Crystal & System & Functional & Remark & Result \\
\hline
HF$_2$⁻ attack on SiH(SiH$_3$)(OH)-H (a cluster representing silicon) with Si–H cleavage in water & explicit solvation by 3 further H2O, 1 mol dm⁻³ etchant, by an associative mechanism & r²SCAN-D4/SMD//B3LYP-D4 & this method missed its lab check & ΔG of the reactant complex vs. separated reactants (25 °C) 13.3 kJ/mol; free energy of the Si–F bond-forming transition state TS1 relative to the isolated reactants at 25 °C 48.1 kJ/mol; Gibbs free energy change for forming the intermediate adduct from the separated reactants at 25 °C 29.9 kJ/mol; ΔG‡ of TS2 (Si–H scission with H transfer, 25 °C) measured from the separated reactants 35.0 kJ/mol; Gibbs free energy of the product complex relative to the separated reactants at 25 °C -83.6 kJ/mol \\
wet-etch step in which H$_3$PO$_4$ in water breaks the Al-O bond of the Al$_2$O$_3$ cluster model AlF$_2$(H$_2$O)-OAl(OH)$_2$(H$_2$O) & 3 additional explicit water molecules, 1 M etchant, pathway in which the metal first binds the incoming group & ωB97M-V/SMD//B3LYP-D4 & this method missed its lab check; includes the metal's uptake of water; the metal may hold too few waters; forms with a further bridge, which can be much lower, were left out & ΔG of the reactant complex vs. separated reactants (25 °C) -45.2 kJ/mol; free energy of the Al–O bond-forming transition state TS1 relative to the isolated reactants at 25 °C -24.3 kJ/mol; Gibbs free energy of the intermediate (bond intact, new non-water ligand on the metal) relative to the separated reactants at 25 °C -57.9 kJ/mol; ΔG of TS2 vs. separated reactants (Al–O cleavage, 25 °C) -23.2 kJ/mol; Gibbs free energy of the product complex relative to the separated reactants at 25 °C -51.6 kJ/mol \\
the aqueous cleavage of the Al-N bond of AlF2(H2O)-NHAl(OH)2(H2O) (a cluster model of AlN) by F⁻ & 3 further explicit waters, etchant at 1 mol/L, a path on which the metal first binds the new group & LC-ωPBE-D3(BJ)/SMD//B3LYP-D4 & this method missed its lab check; includes the metal's uptake of water; the metal may hold too few waters; forms with a further bridge, which can be much lower, were left out & ΔG of the reactant complex vs. separated reactants (25 °C) -8.5 kJ/mol; ΔG‡(TS1) relative to separated reactants (Al–F formation + 2 H transfers, 25 °C) 24.1 kJ/mol; Gibbs free energy of the intermediate (bond intact, new non-water ligand on the metal) relative to the separated reactants at 25 °C -27.8 kJ/mol; ΔG of TS2 vs. separated reactants (Al–N cleavage, 25 °C) 23.6 kJ/mol; Gibbs free energy of the product complex relative to the separated reactants at 25 °C -62.5 kJ/mol \\
aqueous cleavage of the Si-B bond of Si(OH)3-BH3⁻ (a cluster model of boron-doped silicon) by F⁻ & 3 additional explicit water molecules, 1 M etchant, dissociative pathway & LC-ωPBE-D3(BJ)/SMD//B3LYP-D4 & this method missed its lab check; continuum solvation is poor at so high a charge & ΔG of the reactant complex vs. separated reactants (25 °C) 39.2 kJ/mol; Gibbs free energy change from the isolated reactants to the first transition state, which involves hydrogen transfer, at 25 °C 153.7 kJ/mol; free energy of INT1 (bond still intact) relative to isolated reactants at 25 °C 65.3 kJ/mol; free energy at 25 °C of the second activated complex (3 hydrogen transfers) relative to the sum of the individual reactant free energies 92.0 kJ/mol; relative Gibbs free energy of intermediate 2 at 25 °C (bond broken and not replaced, separated reactants = 0) 67.5 kJ/mol; Gibbs free energy of TS3 (Si-F bond formation) relative to the separated reactants at 25 °C 97.2 kJ/mol \\
Ti-N cleavage by aqueous HF$_2$⁻ etchant on surface-oxidized Ti nitride (surface cluster model TiF$_3$-NHTi(OH)$_3$) & 3 additional explicit water molecules, 1 M etchant, pathway in which the metal first binds the incoming group & ωB97M-V/C-PCM//B3LYP-D4 & this method missed its lab check; includes the metal's uptake of water; the metal may hold too few waters; forms with a further bridge, which can be much lower, were left out & ΔG of the reactant complex vs. separated reactants (25 °C) -92.3 kJ/mol; ΔG at 25 °C from the separated reactants to the first transition state (Ti–F bond formation with hydrogen transfer) -53.4 kJ/mol; Gibbs free energy of the intermediate (bond intact, new non-water ligand on the metal) relative to the separated reactants at 25 °C -120.6 kJ/mol; ΔG of TS2 vs. separated reactants (Ti–N cleavage, 25 °C) -71.4 kJ/mol; Gibbs free energy of the product complex relative to the separated reactants at 25 °C -216.1 kJ/mol \\
the aqueous oxidation of the Si-Ge bond of SiH2(OH)-GeH3 (a cluster model of SiGe) by H2O2 with HF & 3 further explicit waters, etchant at 1 mol/L, its parts already together, multistep oxidation & ωB97M-V/SMD//B3LYP-D4 & this method missed its lab check & ΔG of the reactant complex vs. separated reactants (25 °C) 19.2 kJ/mol; ΔG‡(TS1) relative to separated reactants (Si–O formation + 5 H transfers, 25 °C) 62.0 kJ/mol; Gibbs free energy change for forming the intermediate adduct from the separated reactants at 25 °C 30.7 kJ/mol; Gibbs free energy of TS2 relative to the free reactants at 25 °C (Ge–O forms, Si–Ge breaks, O–O breaks and 3 H transfers) 89.0 kJ/mol; Gibbs free energy of the product complex relative to the separated reactants at 25 °C -450.6 kJ/mol \\
aqueous-phase hydrolysis of the Hf-O linkage by water in the Hf(OH)$_3$-OHf(OH)$_3$ cluster representing HfO$_2$ & microsolvated by 4 additional waters, hydrolysis in pure water & ωB97M-V/C-PCM//B3LYP-D4 & this method missed its lab check; includes the metal's uptake of water; the metal may hold too few waters; forms with a further bridge, which can be much lower, were left out & ΔG of the reactant complex vs. separated reactants (25 °C) -164.4 kJ/mol; ΔG$_{TS}$ relative to the free reactants for Hf–O bond scission at 25 °C -105.5 kJ/mol; Gibbs free energy of the product complex relative to the separated reactants at 25 °C -137.0 kJ/mol \\
aqueous-phase Ge–H bond scission in GeH$_3$-H by water (aided by H$_3$PO$_4$) & 3 additional explicit water molecules, 1 M etchant, direct pathway without adduct formation & ωB97M-V/SMD//B3LYP-D4 & this method missed its lab check & ΔG of the reactant complex vs. separated reactants (25 °C) 31.2 kJ/mol; ΔG‡ vs. separated reactants (Ge–O formation, Ge–H cleavage, 2 H transfers, 25 °C) 160.1 kJ/mol; Gibbs free energy of the product complex relative to the separated reactants at 25 °C 21.0 kJ/mol \\
attack by H$_2$O$_2$, with retention of its O–O bond, that ruptures the Y–O bond of an Y(OH)$_2$(H$_2$O)-OY(OH)$_2$(H$_2$O) cluster representing Y$_2$O$_3$ in aqueous medium & 3 additional explicit water molecules, 1 M etchant, pathway in which the metal first binds the incoming group & PBE0-D3(BJ)/SMD//B3LYP-D4 & this method missed its lab check; includes the metal's uptake of water; the metal may hold too few waters; forms with a further bridge, which can be much lower, were left out & ΔG of the reactant complex vs. separated reactants (25 °C) -64.1 kJ/mol; Gibbs free energy of the intermediate (bond intact, new non-water ligand on the metal) relative to the separated reactants at 25 °C -73.5 kJ/mol; ΔG of TS2 vs. separated reactants (Y–O cleavage, 25 °C) -36.8 kJ/mol; Gibbs free energy of the product complex relative to the separated reactants at 25 °C -56.2 kJ/mol \\
wet-etch step in which HCl in water breaks the In-N bond of the InN cluster model In(OH)F(H$_2$O)-NHIn(OH)$_2$(H$_2$O) & with 3 extra waters treated explicitly, 1 mol L⁻¹ preassembled etchant, metal first coordinates the incoming group & ωB97M-V/C-PCM//B3LYP-D4 & this method missed its lab check; includes the metal's uptake of water; the metal may hold too few waters; forms with a further bridge, which can be much lower, were left out & ΔG of the reactant complex vs. separated reactants (25 °C) -121.2 kJ/mol; Gibbs free energy of the intermediate (bond intact, new non-water ligand on the metal) relative to the separated reactants at 25 °C -144.5 kJ/mol; ΔG(separated reactants → TS2) for In–N bond cleavage with transfer of hydrogen at 25 °C -73.6 kJ/mol; Gibbs free energy of the product complex relative to the separated reactants at 25 °C -160.3 kJ/mol \\
H$_3$O⁺-assisted hydrolysis of the Zr–N bond of ZrF$_3$-NH$_2$ (a model cluster for the oxidized zirconium nitride surface) in water & 1 M etchant, +3 explicit H2O, hydrolytic cleavage & ωB97M-V/SMD//B3LYP-D4 & this method missed its lab check; includes the metal's uptake of water; the metal may hold too few waters & ΔG of the reactant complex vs. separated reactants (25 °C) -158.0 kJ/mol; Gibbs energy of the transition state relative to the separated reactants (Zr-N breaking and H transfer, 25 °C) -115.5 kJ/mol; Gibbs free energy of the product complex relative to the separated reactants at 25 °C -171.0 kJ/mol \\
acid hydrolysis of the Si–Si bond in the silicon cluster model SiH(SiH$_3$)F-SiH$_3$ by H$_3$O⁺ in aqueous solution & explicit solvation by 3 further H2O, 1 mol dm⁻³ etchant, by an associative mechanism & ωB97M-V/C-PCM//B3LYP-D4 & this method missed its lab check; probably too high, as the hydronium must stay beside the bond & ΔG of the reactant complex vs. separated reactants (25 °C) 46.4 kJ/mol; Gibbs free energy change for forming the intermediate adduct from the separated reactants at 25 °C 69.3 kJ/mol; Gibbs free energy of TS2 (Si–Si cleavage with 2 H transfers) relative to the separated reactants at 25 °C 184.1 kJ/mol; Gibbs free energy of the product complex relative to the separated reactants at 25 °C -49.8 kJ/mol \\
cleavage of the Si–O bond of a SiF$_2$-O unit in the ring cluster SiF$_2$O(SiH$_2$O)$_3$ (modelling SiO$_2$) by H$_3$PO$_4$ in aqueous solution & explicit solvation by 3 further H2O, 1 mol dm⁻³ etchant, by an associative mechanism & LC-ωPBE-D3(BJ)/SMD//B3LYP-D4 & this method missed its lab check & ΔG of the reactant complex vs. separated reactants (25 °C) 16.6 kJ/mol; free energy of the Si–O bond-forming transition state TS1 relative to the isolated reactants at 25 °C 20.8 kJ/mol; Gibbs free energy at 25 °C of adduct intermediate Int1 referenced to the infinitely separated reactants 14.0 kJ/mol; free energy of intermediate 2 (an adduct) with respect to the isolated reactants at 25 °C 48.4 kJ/mol; TS3 free energy vs. free reactants (Si-O bond rupture, 25 °C) 58.3 kJ/mol; Gibbs free energy of the product complex relative to the separated reactants at 25 °C 32.7 kJ/mol \\
the aqueous cleavage of the Si-H bond of Si(SiH3)F2-H (a cluster model of silicon) by OH⁻ with N(CH3)4⁺ & 3 further explicit waters, etchant at 1 mol/L, its parts already together, associative path & ωB97M-V/C-PCM//B3LYP-D4 & this method missed its lab check & ΔG of the reactant complex vs. separated reactants (25 °C) 34.2 kJ/mol; Gibbs free energy at 25 °C of adduct intermediate Int1 referenced to the infinitely separated reactants -71.1 kJ/mol; Gibbs free energy of the second intermediate (bond cleaved, new group on the central atom) relative to the separated reactants at 25 °C -9.8 kJ/mol; Gibbs free energy of the product complex relative to the separated reactants at 25 °C -161.0 kJ/mol \\
the aqueous cleavage of the Si-O bond of SiF3-OTi(OH)3 (a cluster model of a silicate of Ti) by HF & 3 further explicit waters, etchant at 1 mol/L, associative path & PBE0-D3(BJ)/SMD//B3LYP-D4 & this method missed its lab check; includes the metal's uptake of water; the metal may hold too few waters; forms with a further bridge, which can be much lower, were left out & ΔG of the reactant complex vs. separated reactants (25 °C) 17.9 kJ/mol; free energy of the Si–F bond-forming transition state TS1 relative to the isolated reactants at 25 °C 27.1 kJ/mol; Gibbs free energy at 25 °C of adduct intermediate Int1 referenced to the infinitely separated reactants -5.8 kJ/mol; free energy at 25 °C of the second activated complex (2 hydrogen transfers) relative to the sum of the individual reactant free energies 38.8 kJ/mol; free energy of intermediate 2 (an adduct) with respect to the isolated reactants at 25 °C 17.9 kJ/mol; Gibbs free energy of TS3 (Si-O bond formation) relative to the separated reactants at 25 °C 24.7 kJ/mol \\
the aqueous oxidation of the Zn-Te bond of Zn(OH)(H2O)2-TeH (a cluster model of ZnTe) by Br2 & 3 further explicit waters, etchant at 1 mol/L, multistep oxidation & ωB97M-V/SMD//B3LYP-D4 & this method missed its lab check; includes the metal's uptake of water; the metal may hold too few waters & ΔG of the reactant complex vs. separated reactants (25 °C) 11.6 kJ/mol; free energy of the Te–Br bond-forming transition state TS1 relative to the isolated reactants at 25 °C 15.1 kJ/mol; Gibbs free energy of Int-1 referenced to reactants at infinite separation, bond whole, no new group besides water on the metal, T = 25 °C -79.8 kJ/mol; relative free energy of the second intermediate (reference: separated reactants), bond not yet broken, oxidant already split, no new ligand apart from water on the metal, 25 °C -114.5 kJ/mol; Gibbs energy of the third intermediate relative to the separated reactants (with the bond whole and no new group other than water on the metal after the oxidant has split, 25 °C) -159.2 kJ/mol \\
oxidation of the Si-Si bond in the silicon cluster model Si(SiH$_3$)(OH)$_2$-SiH$_3$ by H$_2$O$_2$ in aqueous solution & 6 additional explicit water molecules, 1 M etchant, stepwise oxidation & r²SCAN-D4/SMD//B3LYP-D4 & this method missed its lab check & ΔG of the reactant complex vs. separated reactants (25 °C) 8.3 kJ/mol; Gibbs free energy change for forming the intermediate adduct from the separated reactants at 25 °C 52.2 kJ/mol; ΔG(25 °C) for separated reactants → TS2 (Si–Si and O–O cleavage with Si–O formation and H transfer) 36.6 kJ/mol; Gibbs free energy of the product complex relative to the separated reactants at 25 °C -529.2 kJ/mol \\
aqueous H$_2$O$_2$ + HF oxidation of the Si–H bond of Si(OH)–H on the edge of a Si₁₀ cage (H-capped cluster model of Si(100)) & 1 mol dm⁻³ preassociated etchant, 3 further water molecules treated explicitly, oxidation in more than one elementary step & PBE0-D3(BJ)/SMD//B3LYP-D4 & this method missed its lab check & ΔG of the reactant complex vs. separated reactants (25 °C) 19.1 kJ/mol; ΔG‡(TS1) relative to separated reactants (Si–O formation + 2 H transfers, 25 °C) 71.9 kJ/mol; Gibbs free energy change for forming the intermediate adduct from the separated reactants at 25 °C 62.0 kJ/mol; ΔG‡_TS2 vs. infinitely separated reactants, H-O formation, Si-H and O-O scission, 2 H transfers, 25 °C 86.2 kJ/mol; Gibbs free energy of the product complex relative to the separated reactants at 25 °C -424.6 kJ/mol \\
Si(OH)F$_2$-NHSiH$_3$ + NH$_4$⁺/HF$_2$⁻ reaction in water (Si–N cleavage, silicon nitride cluster model) & reactants plus 3 explicit H2O, preformed etchant complex conc. 1 M, associative mechanism & ωB97M-V/SMD//B3LYP-D4 & this method missed its lab check & ΔG of the reactant complex vs. separated reactants (25 °C) 13.8 kJ/mol; free energy of the Si–F bond-forming transition state TS1 relative to the isolated reactants at 25 °C 26.8 kJ/mol; Gibbs free energy at 25 °C of adduct intermediate Int1 referenced to the infinitely separated reactants 3.1 kJ/mol; free energy at 25 °C of the second activated complex (2 hydrogen transfers) relative to the sum of the individual reactant free energies 20.8 kJ/mol; free energy of intermediate 2 (an adduct) with respect to the isolated reactants at 25 °C -7.6 kJ/mol; Gibbs free energy of TS3 (Si-O bond formation) relative to the separated reactants at 25 °C 15.0 kJ/mol \\
Si-Sn bond oxidation in SiGeSn (modeled as a SiH$_3$-SnH$_3$ cluster) by peracetic acid (PAA) in aqueous solution & 3 additional explicit water molecules, 1 M etchant, stepwise oxidation & PBE0-D3(BJ)/SMD//B3LYP-D4 & this method missed its lab check & ΔG of the reactant complex vs. separated reactants (25 °C) 24.1 kJ/mol; Gibbs free energy change for forming the intermediate adduct from the separated reactants at 25 °C 80.5 kJ/mol; Gibbs energy at 25 °C of the 2nd TS (forming bond Sn–O, breaking bonds Si–Sn and O–O, one hydrogen transfer) minus that of the separated reactants 95.1 kJ/mol; Gibbs free energy of the product complex relative to the separated reactants at 25 °C -385.5 kJ/mol \\
hydrolysis of the Ge-Ge bond in Ge(GeH$_3$)(OH)$_2$-GeH$_3$ (a cluster model of germanium) in aqueous solution & in water alone, 1 additional explicit solvent water, direct route with no adduct & ωB97M-V/SMD//B3LYP-D4 & this method missed its lab check & ΔG of the reactant complex vs. separated reactants (25 °C) 15.1 kJ/mol; TS Gibbs energy relative to the separated reactants at 25 °C (Ge-O formation, Ge-Ge rupture, H transfer) 153.3 kJ/mol; Gibbs free energy of the product complex relative to the separated reactants at 25 °C 4.9 kJ/mol \\
aqueous cleavage of the Ga-O bond of Ga(OH)2(H2O)-OIn(OH)2(H2O) (a cluster model of an oxide of In, Ga, Zn or Sn, such as IGZO or ITO) by H2O2 (keeping its O-O bond) & 3 additional explicit water molecules, 1 M etchant, pathway in which the metal first binds the incoming group & ωB97M-V/SMD//B3LYP-D4 & this method missed its lab check; includes the metal's uptake of water; the metal may hold too few waters; forms with a further bridge, which can be much lower, were left out & ΔG of the reactant complex vs. separated reactants (25 °C) -47.4 kJ/mol; ΔG at 25 °C from the separated reactants to the first transition state (Ga–O bond formation with hydrogen transfer) -29.9 kJ/mol; Gibbs free energy of the intermediate (bond intact, new non-water ligand on the metal) relative to the separated reactants at 25 °C -42.6 kJ/mol; ΔG of TS2 vs. separated reactants (Ga–O cleavage, 25 °C) -8.2 kJ/mol; Gibbs free energy of the product complex relative to the separated reactants at 25 °C -27.0 kJ/mol \\
wet-etch step in which HF in water breaks the Ti-O bond of the TiO$_2$ cluster model Ti(OH)$_3$-OTi(OH)$_3$ & 2 additional explicit water molecules, 1 M etchant, pathway in which the metal first binds the incoming group & ωB97M-V/C-PCM//B3LYP-D4 & this method missed its lab check; includes the metal's uptake of water; the metal may hold too few waters; forms with a further bridge, which can be much lower, were left out & ΔG of the reactant complex vs. separated reactants (25 °C) 2.6 kJ/mol; free energy of the Ti–F bond-forming transition state TS1 relative to the isolated reactants at 25 °C 15.3 kJ/mol; Gibbs free energy of the intermediate (bond intact, new non-water ligand on the metal) relative to the separated reactants at 25 °C -40.6 kJ/mol; ΔG of TS2 vs. separated reactants (Ti–O cleavage, 25 °C) 21.2 kJ/mol; Gibbs free energy of the product complex relative to the separated reactants at 25 °C -0.7 kJ/mol \\
the aqueous cleavage of the Si-O bond of Si(CH=CH2)(CH3)2-OSiH3 (a cluster model of a silylated oxide or low-k film) by OH⁻ & 3 further explicit waters, etchant at 1 mol/L, associative path & PBE0-D3(BJ)/SMD//B3LYP-D4 & this method missed its lab check & ΔG of the reactant complex vs. separated reactants (25 °C) 35.2 kJ/mol; free energy of the Si–O bond-forming transition state TS1 relative to the isolated reactants at 25 °C 69.4 kJ/mol; Gibbs free energy change for forming the intermediate adduct from the separated reactants at 25 °C 64.8 kJ/mol; ΔG of TS2 vs. separated reactants (Si–O cleavage, 25 °C) 69.2 kJ/mol; Gibbs free energy of the product complex relative to the separated reactants at 25 °C -1.6 kJ/mol \\